{"formula": "C adatom overlayer on Ru(0001)", "case": "1.02 nm² cell", "xc": "rev-vdW-DF2", "average formation energy per adsorbate at a coverage of 1.0 nm⁻², relative to gas-phase CH4 and H2 [eV]": 1.10, "average formation energy per adsorbate at a coverage of 3.9 nm⁻², relative to gas-phase CH4 and H2 [eV]": 1.25, "average formation energy per adsorbate at a coverage of 5.9 nm⁻², relative to gas-phase CH4 and H2 [eV]": 1.46, "average formation energy per adsorbate at a coverage of 7.9 nm⁻², relative to gas-phase CH4 and H2 [eV]": 1.67, "average formation energy per adsorbate at a coverage of 9.8 nm⁻², relative to gas-phase CH4 and H2 [eV]": 1.91, "average formation energy per adsorbate at a coverage of 11.8 nm⁻², relative to gas-phase CH4 and H2 [eV]": 2.15}
{"formula": "NH adsorbed on Mo(111)", "case": "1.2 nm² cell", "xc": "optB88-vdW//rev-vdW-DF2", "remark": "the surface itself rearranges", "average formation energy per adsorbate at a coverage of 9.2 nm⁻², relative to gas-phase NH3 and H2 [eV]": -0.87, "average formation energy per adsorbate at a coverage of 11.6 nm⁻², relative to gas-phase NH3 and H2 [eV]": -0.78, "average formation energy per adsorbate at a coverage of 12.5 nm⁻², relative to gas-phase NH3 and H2 [eV]": -0.68, "average formation energy per adsorbate at a coverage of 17.5 nm⁻², relative to gas-phase NH3 and H2 [eV]": -0.29, "average formation energy per adsorbate at a coverage of 19.1 nm⁻², relative to gas-phase NH3 and H2 [eV]": -0.17}
{"formula": "C adatom overlayer on Rh(211)", "case": "1.07 nm² cell", "xc": "RPBE//rev-vdW-DF2", "remark": "the surface itself rearranges; at best metastable in rev-vdW-DF2", "average formation energy per adsorbate at a coverage of 15.9 nm⁻², relative to gas-phase CH4 and H2 [eV]": 2.36}
{"formula": "layer of atomic molybdenum adsorbed on the silicon-terminated (10-11) face of hexagonal MoSi2", "case": "1.07 nm² cell", "xc": "rev-vdW-DF2", "remark": "not checked against measurements; the surface itself rearranges; lies above a mixture of thinner and denser layers in rev-vdW-DF2", "average formation energy per adsorbate at a coverage of 3.7 nm⁻², relative to bulk Mo [eV]": 0.86, "average formation energy per adsorbate at a coverage of 5.6 nm⁻², relative to bulk Mo [eV]": 0.78}
{"formula": "adlayer of TiCp on Si-terminated C49-TiSi2(021) (axes a < c < b)", "case": "1.36 nm² cell", "xc": "optB88-vdW//rev-vdW-DF2", "remark": "not checked against measurements", "average formation energy per adsorbed species at 0.7 per square nanometre, referred to solid titanium and the gases CH4 and H2 [eV]": 2.84, "average formation energy per adsorbed species at 1.5 per square nanometre, referred to solid titanium and the gases CH4 and H2 [eV]": 2.86, "average formation energy per adsorbed species at 2.2 per square nanometre, referred to solid titanium and the gases CH4 and H2 [eV]": 3.03, "average formation energy per adsorbed species at 2.9 per square nanometre, referred to solid titanium and the gases CH4 and H2 [eV]": 3.21}